Simulation summary

transition-state theory on rev-vdW-DF2//r2SCAN+rVV10 run on clean W(110) surface, reaction MoCl5 → MoCl4* + Cl* at a full inhibitor layer of acetic acid (bound by AcOH → C2H3O2* + ½ H2; 7.4 per nm²), less one molecule per cell,, 1.48 nm² cell, gas at 10 Pa (remark: not checked against measurements; a product has no bond to the surface, and might desorb; each molecule is taken to wait as the bound ion; the adsorbed precursor is ionized, so this holds only at about one per cell; the inhibitors move aside, over an unknown barrier; the product can fall back, so it assumes a further step that takes 1 s; with estimated vibrations) finished: log10 of the net rate per site in s⁻¹ at 250 °C, for this reaction in the absence of competing ones = -4.1, log10 of the net rate per site in s⁻¹ at 400 °C, for this reaction in the absence of competing ones = -4.8, log10 of the net rate per site in s⁻¹ at 550 °C, for this reaction in the absence of competing ones = -6.4
optB88-vdW//rev-vdW-DF2 run on NH(ads) + O(ads) → OH(ads) + N(ads) on Si-terminated TaSi2(10-12) (remark: the same calculation in rev-vdW-DF2 missed its lab check; the surface itself rearranges) finished: activation barrier with respect to the separately adsorbed reactants = 1.33 eV
RPBE on r2SCAN+rVV10 geometries run on tetragonal BaTiO3(001) film (space group P4mm) between two short-circuited RuO2-terminated SrRuO3(001) electrodes, 17 cation planes thick, ending in BaO, cubic perovskite SrRuO3 strained to fit the film, abrupt single-domain model, with Sr in place of all the outermost cations at its top interface, polarized toward the top interface (remark: not checked against measurements; sensitive to spin; a band edge may be pinned at the Fermi level; sensitive to spin in the reference capacitor) finished: top-interface n-type SBH change from its stoichiometric value = 0.02 eV
B2GP-PLYP-D3(BJ)//ωB97X-D3(BJ) run on reaction CF3CN(g) → CF3(g) + CN(g), parent molecule: trifluoroacetonitrile (remark: not checked against measurements) finished: BDE at 0 K = 4.92 eV